Computed values

compound	symmetry	system	functional	remark	result	experimental value
(010) Sr2HfPbO6 surface	#14	11.8 Å film	r²SCAN	-	IP 6.31 eV	-
FeCoAs4	#10	point defect Si_As (next to 1 As, 2 Co and 1 Fe), 1 in 16	GGA-PBEsol	-	unit-cell parameter a 5.205 angstrom; cell length b 2.875 angstrom; length of lattice vector c 5.876 angstrom; average distance from the impurity site to the 4 nearest atoms 2.354 angstrom; atomic volume change ΔΩ/Ω0 -1.016 %	-
tetragonal SrCuO2	-	-	r²SCAN	-	average volume per atom 13.2 A^3/atom	-
Fr2TeCl6	Fm-3m	-	r²SCAN	-	average volume per atom 33.9 A^3/atom	-
UPS	#129	-	MS-B86bl	-	electronic DOS in a window of about ±0.4 eV centered on the Fermi energy 1.433 states/eV per atom; spin polarisation of the electronic states near the Fermi level 71.40 %; largest single-site spin moment (m_max) 2.011 μB	ordered moment 1.6 μB (ZrSiS type, for U)
Zr2MoB6	#191	-	HSE06	-	electronic DOS in a window of about ±0.4 eV centered on the Fermi energy 0.246 states/eV per atom	-
(010) Ag2Al surface	#11	6.0 Å film	HSE06	-	vacuum work function 4.10 eV	-
NbNiSi	Pnma	(001) surface, 3.5 Å film	r²SCAN	-	electronic DOS in a window of about ±0.2 eV centered on the Fermi energy 0.713 states/eV per atom	-
OsHCl6	#12	-	HSE06+D3	-	largest single-site spin moment (m_max) 2.047 μB	-
Hf2AgCu	#99	point defect Va_Hf× (next to 4 Ag, 2 Cu and 8 Hf), 32-atom cell	r²SCAN	-	average outward displacement of the defect's nearest neighbors -0.072 angstrom; maximum host-atom displacement 0.262 angstrom	-
WCr2	#194	-	GGA-PBEsol	-	electronic DOS in a window of about ±0.4 eV centered on the Fermi energy 1.313 states/eV per atom; Voigt–Reuss–Hill shear modulus 87.14 GPa; Young's modulus E in the Hill approximation 238.2 GPa; elastic modulus C11 417.4 GPa; elastic modulus C12 257.0 GPa; elastic modulus C13 227.1 GPa	-
1T-platinum ditelluride	-	point defect In_Pt, 1 in 9	r²SCAN	doubtful	length of lattice vector c 5.916 angstrom; atomic volume change ΔΩ/Ω0 6.862 %	-